First-principles data

We ran PBE+U on Na3Mn2Ag2O6 (P-31m, no. 162) and found that its mean atomic volume is 13.2 Å^3/atom.
Experimentally, Cu2MnSnS4 (I-42m) has a = 5.52 Å (tetragonal) and a density of 4.32 g/cm³ (tetragonal, X-ray density). When stannite copper manganese tin sulfide is calculated with DFT-PBE, the cell parameter a is 5.513 Å, the cell length c is 10.89 Å, the density is 4.303 g/cm^3 and the avg. NN distance r_NN is 2.350 Å.
We ran rVV10 on Sn3Se4Te2 (P3m1, no. 156) and found that its formation energy is -0.20 eV atom⁻¹.
We ran MACE-MPA-0 (machine-learned potential) on Cu2InAlO4 (P-3m1) and found that its mean atomic volume is 12.3 Å^3/atom.
We ran MS2 on NiCu5 (C2/m) (-2.25% biaxial strain in the (001) plane) and found that its mean density of states in a window of roughly ±0.2 eV centred on E_F is 0.407 states/eV per atom, its E_strained − E_unstrained is 14.24 meV atom⁻¹ and its average in-plane normal stress (+ tensile, − compressive) is -9.248 GPa.
When MgHgSnGeO6 (R3, no. 146) is calculated with DFT (LDA) (remark: doubtful), the directionally averaged hole effective mass (harmonic mean) is 2.212 m_0.
We ran SevenNet-0 (machine-learned potential) on Ge2HfTiO6 (I4mm, no. 107) and found that its mean atomic volume is 13.3 Å^3/atom.
When SiGeO4 (Cmmm, no. 65) is calculated with DFT-PBE, the bulk modulus K is 229 GPa.
We ran HSE06@PBE on SnSiO4 (Cmmm, no. 65) (ε_biax = +0.75% in the (001) plane) and found that its computed minimum vertical band gap is 3.539 eV.
When Zn2SeTe (R3m, no. 160) (+1.5% biaxial strain in (0001), no Poisson relaxation) is calculated with DFT (LDA), the E_strained − E_unstrained is 4.921 meV atom⁻¹ and the average in-plane normal stress (+ tensile, − compressive) is 2.015 GPa.
When ZrTa4C5 (C2/m) (+0.8% biaxial strain in the (001) plane) is calculated with DFT (r2SCAN), the mean density of states in a window of roughly ±0.2 eV centred on E_F is 0.271 states/eV per atom, the E_strained − E_unstrained is 3.246 meV atom⁻¹ and the average in-plane normal stress (+ tensile, − compressive) is 5.505 GPa.
We ran hybrid DFT (HSE06) on a freestanding sheet of VNi3Te8 (+2.25% in-plane biaxial strain) and found that its computed bandgap is 0.00 eV.
We ran DFT (LDA) on β-MgCl2 (P-3m1) (+1.5% biaxial strain in the (0001) plane) and found that its lowest q = 0 optical phonon frequency ν_opt (minus sign if imaginary) is 163.5 1/cm.
When NaRhGe3 (I4mm) is calculated with DFT-PBEsol, the computed bandgap is 0.00 eV.
We ran DFT (LDA) on BaPbTi2O6 (P4/mmm, no. 123) (lattice parameters set to BaPbHf2O6 values) and found that its avg. NN distance r_NN is 2.208 Å and its avg. NN distance at the Ti site (6 neighbors) is 2.051 Å.
We ran PET-OMat-S (machine-learned potential) on HZO (HfZrO4) (P-4m2, no. 115) (P = 6 GPa) (remark: without LO-TO splitting) and found that its highest phonon wavenumber at q = 0 (without LO–TO splitting) is 658 1/cm.
We ran DFT-PBEsol on EuIn2SiGe (I4mm, no. 107) and found that its computed bandgap is 0.00 eV.
When Pb3HfTi2O9 (Cmmm, no. 65) is calculated with DFT-PBE, the formation energy is -2.38 eV atom⁻¹.
When V2WNb2C5 (R-3m, no. 166) is calculated with PET-OMAD-S (machine-learned potential), the arithmetic mean of the Voigt and Reuss shear moduli is 151.5 GPa, the modulus of elasticity (Hill average) is 388.7 GPa, the C11 is 493.5 GPa, the C12 is 182.8 GPa, the C13 is 220.4 GPa and the C33 is 453.0 GPa.
We ran vdW-DF-C09 on Pb2CuIn (P4/mmm, no. 123) (lattice parameters set to Pt2CuIn values) and found that its mean density of states in a window of roughly ±0.2 eV centred on E_F is 0.292 states/eV per atom and its average Fermi velocity is 12.59 10⁵ m/s.
As measured, LiCaAlF6 (Li2ZrF6 type, P-31c) has a band gap of 12.65 eV. We ran GW (G0W0 from PBEsol) on LiCaAlF6 (P312) and found that its computed bandgap is 11.97 eV.
When NiAs-type MnSb (P63/mmc) is calculated with PET-OMat-S (machine-learned potential) (remark: without LO-TO splitting), the highest phonon wavenumber at q = 0 (without LO–TO splitting) is 227 1/cm.
When Sc4GeTe7 (P-3m1, no. 164) is calculated with hybrid DFT (HSE06), the computed bandgap is 1.05 eV.
When GeSSe (P6_3mc, no. 186) is calculated with PBE+D3(BJ), the mean atomic volume is 20.8 Å^3/atom.
When hexagonal cadmium telluride is calculated with SevenNet-0 (machine-learned potential), the lowest q = 0 optical phonon frequency ν_opt (minus sign if imaginary) is 30.35 1/cm.
We ran DFT-PBEsol on Sc2In3AlN6 (Pm, no. 6) and found that its m_e* is 0.42 m_0.
As measured, ZnS (P63mc) has a band gap of 3.91 eV (2H, 2 K, gap at Gamma). When wurtzite zinc sulfide is calculated with PBE+D3, the computed minimum vertical band gap is 2.222 eV.
When Li4Mn3AlO8 (C2, no. 5) is calculated with DFT (r2SCAN), the computed gap between occupied and unoccupied bands at the sampled k-points (may overestimate the band gap, reported as 0 below 0.1 eV) is 0.00 eV.
We ran DFT-PBE on InGaAl3N5 (R3m, no. 160) (ε_biax = -2% in the (0001) plane) and found that its directionally averaged hole effective mass (harmonic mean) is 0.676 m_0, its E_strained − E_unstrained is 12.30 meV atom⁻¹ and its average in-plane normal stress (+ tensile, − compressive) is -8.418 GPa.
When Sb2V2P3Cl3 (Pmm2, no. 25) (P = 0.5 GPa) is calculated with DFT-PBEsol, the net magnetic moment μ is 0.39 μ_B/atom.
When Sn2ZrTe3S2Se (P3m1, no. 156) is calculated with DFT (LDA), the total density of states (TDOS) at E_F is 0.313 states/eV per atom.
When SiGe3 (P3m1) (+1.5% biaxial strain in the (0001) plane, other dimensions held) is calculated with PBEsol0, the computed minimum vertical band gap is 1.384 eV.